DFT results

Ba3ZrTi2O9 [Cmmm], at 6 GPa / LAK / volume 13.4 Å3/atom
Ba2NbO4 [I4/mmm, No. 139] / SevenNet-0 (machine-learned potential) / enthalpy of formation -2.75 eV per atom
Ba4SbTe2Br [I4/mmm, No. 139] / PBEsol / C33 61.75 GPa / C44 9.93 GPa / ν (Hill average) 0.262 / longitudinal wave velocity of the polycrystalline aggregate 3.159 km s⁻¹ / transverse wave speed cT in a polycrystalline solid 1.793 km s⁻¹ / elastic-constant Debye temperature TD 172.0 K
Co3RuNi4Si4 [P-1, No. 2], -1% isotropic strain within the (100) plane / HSE06 / electronic density of states near the Fermi level (within about 0.4 eV) 0.490 states/eV per atom
SbTe3 [Cmcm, No. 63] / BEEF-vdW / volume 34.0 Å3/atom
Zr6ZnSb2 [P-62m], at 2 GPa / PBEsol / electronic density of states near the Fermi level (within about 0.2 eV) 0.634 states/eV per atom
SrNi3O4 [Cmmm, No. 65] / PBEsol+U / net magnetization 0.25 Bohr magnetons per atom
Pb2HfSnO6 [P4/mmm, No. 123] / G0W0+BSE / spectral reflectance at 589 nm 20.23 % / index of refraction at 589 nm 2.635
2H delafossite YCuO2, -1.2% isotropic strain within the (10-10) plane / LAK / electron effective mass 0.75 m₀
NaCN [Cc, No. 9], at p = 0.5 GPa / HISS / electron effective mass 0.81 m₀
UGe3 [Pm-3m, No. 221] / MACE-MPA-0 (machine-learned potential) / longitudinal wave velocity of the polycrystalline aggregate 4.256 km s⁻¹ / transverse wave speed cT in a polycrystalline solid 2.141 km s⁻¹ / elastic-constant Debye temperature TD 267.8 K
BaLaFeSnO6 [Pc] / HSE06 (remark: not the ground state) / ρ 6.912 g/cm^3 / average nearest-neighbour interatomic distance 2.134 Å / a 5.700 Å / b-axis lattice constant 5.734 Å / unit-cell parameter c 9.845 Å / conventional-cell β 125.3 deg
perovskite YScO3, ε_[001] = -1%, uniaxial / r2SCAN / volume 12.3 Å3/atom
Ga3AlPAs3 [P3m1, No. 156], +2% equibiaxial strain in (10-10), other strain components zero / GW (G0W0 from PBEsol) / theoretical minimum vertical band gap 1.370 eV
Cd2Hg6S5Se3 [P3m1, No. 156] / PET-OMat-S+D3(BJ) (machine-learned potential) / volume 27.1 Å3/atom
ZrCu4Cd [F-43m], on the lattice of ZrCu4Zn / r2SCAN / average nearest-neighbour interatomic distance 2.569 Å / average Cd-site bond length (16 nearest neighbors) 2.883 Å